First-principles data

We ran RPBE//rev-vdW-DF2 on Ti(CH₃)Cl₂* → Ti(CH₃)Cl* + Cl* on Si/Ti-terminated Ti₅Si₃(0001) (remark: this method puts whole depositions too far uphill; the program warned about an electronic state) and found that its reaction energy with each species adsorbed separately is -0.41 eV.
When SiFCH₃* → CH₃* + SiF* on Si-terminated Mo₅Si₃(110) is calculated with optB88-vdW//rev-vdW-DF2 (remark: not checked against measurements), the reaction energy with each species adsorbed separately is 0.41 eV.
When the reaction CH3CH2CH2CH* → CH3CH2CH2C* + H* on Co/Si-terminated CoSi2(110) is calculated with r²SCAN+rVV10//rev-vdW-DF2 (remark: not checked against measurements), the reaction energy with each species adsorbed separately is 0.23 eV.
We ran optB88-vdW//rev-vdW-DF2 on the reaction cyclo[CCHCH2CH2CHCHCHCH]* → cyclo[CCHCH2CHCHCHCHCH]* + H* on Al/Cu-terminated θ-CuAl2(101) (remark: not checked against measurements) and found that its reaction energy with each species adsorbed separately is 0.24 eV.
When the etch step O3(g) → 3 O (each on 3 Ti) (O3 breaking its O-O bond) on Ti-terminated TiN(111) slab, bare (cell area 0.93 nm²) is calculated with r²SCAN+rVV10 (remark: not checked against measurements; its electronic state is in doubt; r2SCAN+rVV10's magnetism here may be an artefact), the reaction energy relative to the separated reactants is -17.87 eV.
When AlH(CH₃)₂* → Al(CH₃)₂* + H* on Al/Ru-terminated RuAl(110) is calculated with rev-vdW-DF2 (remark: this method puts whole depositions too far uphill), the reaction energy with each species adsorbed separately is -0.10 eV.
When AlI* + H* → Al* + HI* on the Al-terminated NiAl(100) surface is calculated with r²SCAN+rVV10//rev-vdW-DF2 (remark: this method puts whole depositions too far uphill), the reaction energy with each species adsorbed separately is 2.12 eV.
When the reaction O-H* + O-Ni(acac)* → (O)2Ni* + Hacac (later ligand exchange; following O-H* + Ni(acac)2 → O-Ni(acac)* + Hacac; the grafted Ni is bonded to one O, one OH and one Si of the surface) on amorphous SiO2 with 4.1 OH per nm² (1.45 nm² cell) is calculated with ωB97M-V//r²SCAN+rVV10 (remark: not checked against measurements; a second program differs on some of this step's energies; a structure isn't fully relaxed; its electronic state is in doubt; one patch of a glass that a learned potential made), the reaction energy with products at infinite separation is 2.77 eV and the energy needed to release the adsorbed product into the gas phase is 1.90 eV.
When the conversion of acac* and O* into CH₃C(O)CHC(CH₂)O* and OH* over Rh(100) (acac: acetylacetonate) is calculated with RPBE//rev-vdW-DF2 (remark: not checked against measurements), the reaction energy with each species adsorbed separately is -0.20 eV.
We ran r²SCAN+rVV10//rev-vdW-DF2 on the bond-breaking step Al(CH₃)Cl₂* → AlCl₂* + CH₃* on η2-CuAl(001) (b < c < a) terminated in Al/Cu (remark: this method puts whole depositions too far uphill) and found that its reaction energy with each species adsorbed separately is 0.41 eV.
When the surface reaction H₂(ad) → 2 H(ad) on Ir(211) with coadsorbed cyclopentadienyl at 2.2 nm⁻² (A = 1.82 nm²) is calculated with r²SCAN+rVV10//rev-vdW-DF2 (remark: not checked against measurements; it may split as it lands), the reaction energy with each species adsorbed separately is -1.25 eV.
When the reaction cyclo[C(CH3)CH2CH2CHCH]* → MeCpH* + H* on Hf/N-terminated HfN(100) (MeCpH: 1-methylcyclopentadiene) is calculated with optB88-vdW//rev-vdW-DF2 (remark: not checked against measurements), the reaction energy with each species adsorbed separately is -0.07 eV.
We ran r²SCAN+rVV10 on the reaction Al-O + NH3 → Al-NH2 + H-O of one molecule with one Al-O bond in amorphous Al3O3N (lowest found in a search over such bonds) (remark: this method missed its lab check on reaction energies; a learned potential made the glass; the search is unsure in glasses with a metal; the attacked bond doesn't fully break) and found that its ΔE_rxn (vs. free molecule + empty glass, negative = favourable) is 0.06 eV.
We ran RPBE//rev-vdW-DF2 on the reaction H2* → 2 H* on Si-terminated IrSi(011) (axes b < a < c) precovered with 12.7 H per nm² (1.57 nm² cell) (remark: not checked against measurements) and found that its reaction energy with each species adsorbed separately is -0.26 eV.
When the bond-breaking step CH₃CH₂OH* → CH₃CH₂O* + hydrogen adatom on ruthenium (0001) with a preadsorbed CO density of 9.8 nm⁻² (A = 1.02 nm²) is calculated with RPBE//rev-vdW-DF2 (remark: not checked against measurements), the reaction energy with each species adsorbed separately is 0.14 eV.
When the ligand transfer F* + TiCl4 → Cl* + TiFCl3, which hands Cl to the added Zr atom (originally bonded to 6 F; already with 2 Cl in place of as many F) on β-ZrF4(100) with one added ZrF4 unit (1.54 nm² cell) is calculated with r²SCAN+rVV10 (remark: not checked against measurements; other bonds change too), the energy change of reaction, separated reactants to products after desorption is 0.13 eV and the energy of the desorbed gaseous product relative to its adsorbed state is 0.46 eV.
When the ligand transfer F* + Ga(NMe2)3 → NMe2* + GaF(NMe2)2, which hands NMe2 to a top Al atom (originally bonded to 3 O and 3 F) on fluorinated α-Al₂O₃(0001), θ(F) = 15.3 nm⁻² (cell area 1.37 nm²) is calculated with HSE06-D3(BJ)//r²SCAN+rVV10 (remark: not checked against measurements; a surface atom is also pulled from its site; the product has a lower form), the energy change of reaction, separated reactants to products after desorption is 2.68 eV.
We ran RPBE//rev-vdW-DF2 on SiHI₂* → SiI₂* + H* on the Mo/Si-terminated (110) surface of tetragonal MoSi₂ (remark: not checked against measurements) and found that its reaction energy with each species adsorbed separately is 0.33 eV.
We ran HSE06-D3(BJ)//r²SCAN+rVV10 with a ωB97M-V cluster correction on the reaction I* + H* → HI(g) (recombinative desorption) at the two atoms of one dimer (Ge-I and Ge-H) on otherwise Cl-terminated Si(001)-(2×1) (simulation cell of area 2.36 nm²) (remark: not checked against measurements) and found that its reaction energy ΔE with the products at infinite separation is 2.47 eV, its ΔE_r to the adsorbed state, before desorption is 1.64 eV and its energy change on desorption of the product molecule (adsorbed → gas) is 0.83 eV.
When SiH₂Cl₂* → SiH₂Cl* + Cl* on the Ni-terminated (100) surface of δ-Ni₂Si (b < a < c setting) with 2.9 PF₃/nm² preadsorbed (A = 1.05 nm²) is calculated with optB88-vdW//rev-vdW-DF2 (remark: not checked against measurements; the layer rearranges into a higher form than its reference, and a lower one may exist; it may split as it lands), the reaction energy with each species adsorbed separately is -0.46 eV.
When the ligand transfer F* + Al(NMe2)3 → NMe2* + AlF(NMe2)2, which hands NMe2 to a top Li atom (originally bonded to 5 F) on (100) surface of LiF (cell area 1.18 nm²) is calculated with rev-vdW-DF2//r²SCAN+rVV10 (remark: not checked against measurements; a surface atom is also pulled from its site; the product has a lower form), the energy change of reaction, separated reactants to products after desorption is 2.57 eV and the energy of the desorbed gaseous product relative to its adsorbed state is 1.73 eV.
When the etch step (*N)2(*NH)Si(NH2) + HCl(g) + H2O(g) → (*N)2(*NH)SiCl + H2O(g) + NH3(g) (HCl replacing NH2, with H2O as the proton's relay) on β-Si₃N₄ (0001) slab with 6.0 surface NH₂ and 6.0 surface NH per square nanometer (cell area 1.50 nm²) is calculated with r²SCAN+rVV10 (remark: not checked against measurements), the energy change of reaction, separated reactants to products after desorption is -0.46 eV, the reaction energy to the adsorbed products, referenced to the separated reactants, excluding desorption is -1.23 eV and the E_des of both gaseous products is 0.78 eV.
We ran RPBE//rev-vdW-DF2 on Al(CH₃O)Cl* splitting into AlCl* and CH₃O* on the (110) facet of D0₂₃-ZrAl₃, Al-terminated (remark: this method puts whole depositions too far uphill) and found that its reaction energy with each species adsorbed separately is 0.30 eV.
When the ligand transfer Cl* + H(Me2amd) → Me2amd* + HCl (Me2amd = N,N'-dimethylacetamidinate), which hands Me2amd to a top Hf atom (originally bonded to 4 O and 3 Cl) on chlorinated (-111)-oriented slab of monoclinic HfO₂ with 9.2 × 10¹⁴ chlorine atoms per cm² (cell area 1.31 nm²) is calculated with ωB97M-V//r²SCAN+rVV10 (remark: not checked against measurements; a far lower form of the product probably exists; a surface atom is also pulled from its site; includes the strain of a crowded layer; the product has a lower form), the energy change of reaction, separated reactants to products after desorption is 1.55 eV.